DFT results

crystal & symmetry & case & functional & lattice constant a [Å] & lattice constant c [Å] & density [g/cm³] & mean distance to the nearest neighbour [Å] & shortest distance from In to its first shell of neighbours [Å] & longest distance from In to its first shell of neighbours [Å] \\
\hline
trigonal Sc₂InGaO₆ & P-3m1 & uniaxial strain ∥ [11-20]: +1.5% & GGA-PBE & 3.384 & 12.58 & 4.864 & 2.071 & 2.219 & 2.252 \\